{"compound": "gas-phase dissociative ionization e⁻ + GeH3(OSiMe3) → GeH2(OSiMe3) + H⁺ + 2 e⁻", "method": "B2GP-PLYP-D3(BJ)//ωB97X-D3(BJ)", "remark": "not checked against measurements", "thermochemical reaction threshold ΔE(0 K) [eV]": 17.04}
{"compound": "the gas-phase ion-pair formation e⁻ + TeCl(NH2) → Te(NH2)⁺ + Cl⁻ + e⁻", "method": "r2SCAN-D4//ωB97X-D3(BJ)", "remark": "not checked against measurements; a ground state's spin is unsure", "thermochemical reaction threshold ΔE(0 K) [eV]": 7.28}
{"compound": "gas-phase dissociative ionization e⁻ + ZrCl3(OPh) → ZrCl3⁺ + OPh + 2 e⁻", "method": "B2GP-PLYP-D3(BJ)//ωB97X-D3(BJ)", "remark": "not checked against measurements; spin-contaminated", "thermochemical reaction threshold ΔE(0 K) [eV]": 12.36}
{"compound": "electron-induced loss of a singly charged chlorine cation from gas-phase AlCl₂(OSiH₃) leaving neutral AlCl(OSiH₃) and 2 free electrons", "method": "PBE0-D3(BJ)//ωB97X-D3(BJ)", "remark": "not checked against measurements", "thermochemical reaction threshold ΔE(0 K) [eV]": 17.84}
{"compound": "HONH⁺ + H + 2e⁻ channel in electron ionization of gaseous NH₂OH", "system": "parent molecule: hydroxylamine", "method": "PBE0-D3(BJ)//ωB97X-D3(BJ)", "thermochemical reaction threshold ΔE(0 K) [eV]": 13.08}
{"compound": "gas-phase dissociative electron attachment e⁻ + SeH(OiPr) → SeH⁻ + OiPr", "method": "r2SCAN-D4//ωB97X-D3(BJ)", "remark": "not checked against measurements", "thermochemical reaction threshold ΔE(0 K) [eV]": -0.07}
{"compound": "dissociative electron attachment to gas-phase Rh(CO)₂ producing Rh(CO)⁻ and CO", "method": "CCSD(T)//ωB97X-D3(BJ)", "remark": "not checked against measurements", "thermochemical reaction threshold ΔE(0 K) [eV]": 0.02}
{"compound": "the gas-phase ion-pair formation e⁻ + Zr(NMe2)(OH)2 → Zr(OH)2⁺ + NMe2⁻ + e⁻", "method": "B2GP-PLYP-D3(BJ)//ωB97X-D3(BJ)", "remark": "not checked against measurements", "thermochemical reaction threshold ΔE(0 K) [eV]": 9.79}
{"compound": "the gas-phase dissociative ionization e⁻ + TaCl4(O2CH) → TaCl3(O2CH)⁺ + Cl + 2 e⁻", "method": "PBE0-D3(BJ)//ωB97X-D3(BJ)", "remark": "not checked against measurements", "thermochemical reaction threshold ΔE(0 K) [eV]": 10.83}
{"compound": "electron-induced loss of a singly charged hydrogen cation from gas-phase HNC leaving neutral CN and 2 free electrons", "system": "parent molecule: hydrogen isocyanide", "method": "PBE0-D3(BJ)//ωB97X-D3(BJ)", "thermochemical reaction threshold ΔE(0 K) [eV]": 18.48}
{"compound": "the gas-phase dissociative ionization e⁻ + RhCp(CO)(PMe3) → RhCp(PMe3) + CO⁺ + 2 e⁻", "method": "r2SCAN-D4//ωB97X-D3(BJ)", "remark": "not checked against measurements; a ground state's spin is unsure", "thermochemical reaction threshold ΔE(0 K) [eV]": 16.65}
{"compound": "ion-pair production in the gas phase (e + CrOCl → CrO⁺ + Cl⁻ + e)", "method": "r2SCAN-D4//ωB97X-D3(BJ)", "remark": "not checked against measurements", "thermochemical reaction threshold ΔE(0 K) [eV]": 9.25}
{"compound": "gas-phase dissociative electron attachment e⁻ + TaF5(NMe3) → TaF4(NMe3)⁻ (as loosely held pieces) + F", "method": "PBE0-D3(BJ)//ωB97X-D3(BJ)", "remark": "not checked against measurements", "thermochemical reaction threshold ΔE(0 K) [eV]": 5.30}
{"compound": "gas-phase dissociative electron attachment e⁻ + HfCl2(NMe2) → HfCl(NMe2)⁻ + Cl", "method": "ωB97M-V//ωB97X-D3(BJ)", "remark": "not checked against measurements", "thermochemical reaction threshold ΔE(0 K) [eV]": 4.61}
{"compound": "electron-induced loss of a singly charged chlorine cation from gas-phase AsF₂Cl leaving neutral AsF₂ and 2 free electrons", "method": "CCSD(T)//ωB97X-D3(BJ)", "remark": "not checked against measurements", "thermochemical reaction threshold ΔE(0 K) [eV]": 16.36}
{"compound": "gas-phase dissociative electron attachment e⁻ + CH3C≡CH → C2H + CH3⁻", "system": "parent molecule: propyne", "method": "r2SCAN-D4//ωB97X-D3(BJ)", "remark": "not checked against measurements", "thermochemical reaction threshold ΔE(0 K) [eV]": 5.32}
{"compound": "electron-induced loss of a singly charged chlorine cation from gas-phase BCl(PH₃) leaving neutral B(PH₃) and 2 free electrons", "method": "ωB97M-V//ωB97X-D3(BJ)", "remark": "not checked against measurements; a ground state's spin is unsure; the neutral has a lower form", "thermochemical reaction threshold ΔE(0 K) [eV]": 17.96}
{"compound": "process e⁻ + CrO(OH) → CrO + OH⁻ (dissociative attachment, gas phase)", "method": "r2SCAN-D4//ωB97X-D3(BJ)", "remark": "not checked against measurements", "thermochemical reaction threshold ΔE(0 K) [eV]": 2.95}
{"compound": "Sn(NH₂)₂⁺ + Cl + 2e⁻ channel in electron ionization of gaseous SnCl(NH₂)₂", "method": "r2SCAN-D4//ωB97X-D3(BJ)", "remark": "not checked against measurements", "thermochemical reaction threshold ΔE(0 K) [eV]": 10.59}
{"compound": "gas-phase dissociative electron attachment e⁻ + BCl2(dmp) → BCl2⁻ + dmp", "system": "dmp: 3-dimethylaminopropyl", "method": "B2GP-PLYP-D3(BJ)//ωB97X-D3(BJ)", "remark": "not checked against measurements", "thermochemical reaction threshold ΔE(0 K) [eV]": 4.12}
{"compound": "gas-phase dissociative ionization e⁻ + ZrMeF3 → ZrMeF2 + F⁺ + 2 e⁻", "method": "r2SCAN-D4//ωB97X-D3(BJ)", "remark": "not checked against measurements", "thermochemical reaction threshold ΔE(0 K) [eV]": 24.36}
{"compound": "dissociative ionization of gaseous Ir(CO)(PF₃) by electron impact to give Ir(PF₃) + CO⁺ + 2 e⁻", "method": "B2GP-PLYP-D3(BJ)//ωB97X-D3(BJ)", "remark": "not checked against measurements", "thermochemical reaction threshold ΔE(0 K) [eV]": 16.09}
{"compound": "the gas-phase dissociative ionization e⁻ + MoO(OMe) → Mo(OMe)⁺ + O + 2 e⁻", "method": "B2GP-PLYP-D3(BJ)//ωB97X-D3(BJ)", "remark": "not checked against measurements", "thermochemical reaction threshold ΔE(0 K) [eV]": 13.99}
{"compound": "gas-phase electron-impact dissociative ionization NH + e⁻ → N⁺ + H + 2e⁻", "method": "ωB97M-V//ωB97X-D3(BJ)", "remark": "not checked against measurements", "thermochemical reaction threshold ΔE(0 K) [eV]": 17.98}
{"compound": "electron-attachment-induced fragmentation of vapor-phase TaH₂ into TaH⁻ and neutral H", "method": "PBE0-D3(BJ)//ωB97X-D3(BJ)", "remark": "not checked against measurements; a ground state's spin is unsure", "thermochemical reaction threshold ΔE(0 K) [eV]": 2.07}
{"compound": "the gas-phase dissociative ionization e⁻ + ZrO(OH) → Zr(OH)⁺ + O + 2 e⁻", "method": "r2SCAN-D4//ωB97X-D3(BJ)", "remark": "not checked against measurements", "thermochemical reaction threshold ΔE(0 K) [eV]": 13.94}
{"compound": "dissociation of an isolated PdI₂ molecule into PdI and I⁻ upon capture of a free electron", "method": "B2GP-PLYP-D3(BJ)//ωB97X-D3(BJ)", "remark": "not checked against measurements", "thermochemical reaction threshold ΔE(0 K) [eV]": -1.02}
{"compound": "dissociative electron ionisation of isolated Mg(OAc)₂ (products: Mg(OAc), rearranged OAc⁺, 2 e⁻)", "method": "PBE0-D3(BJ)//ωB97X-D3(BJ)", "remark": "not checked against measurements", "thermochemical reaction threshold ΔE(0 K) [eV]": 13.15}
{"compound": "electron-induced loss of a singly charged fluorine cation from gas-phase CHF₂CF₂CH₂F leaving neutral CHF₂CFCH₂F and 2 free electrons", "system": "parent molecule: 1,1,2,2,3-pentafluoropropane", "method": "PBE0-D3(BJ)//ωB97X-D3(BJ)", "thermochemical reaction threshold ΔE(0 K) [eV]": 22.27}
{"compound": "dissociative ionization of gaseous SiCl₂(AsH₃) to SiCl₂⁺ + AsH₃ + 2e⁻ by electron impact", "method": "CCSD(T)//ωB97X-D3(BJ)", "remark": "not checked against measurements", "thermochemical reaction threshold ΔE(0 K) [eV]": 9.75}
{"compound": "the gas-phase dissociative electron attachment e⁻ + GeMe3(OSiH3) → GeMe2(OSiH3) + CH3⁻", "method": "PBE0-D3(BJ)//ωB97X-D3(BJ)", "remark": "not checked against measurements", "thermochemical reaction threshold ΔE(0 K) [eV]": 3.42}
{"compound": "gas-phase dissociative electron attachment e⁻ + HfCp2(NH2) → HfCp(NH2) + Cp⁻", "method": "PBE0-D3(BJ)//ωB97X-D3(BJ)", "remark": "not checked against measurements", "thermochemical reaction threshold ΔE(0 K) [eV]": 2.93}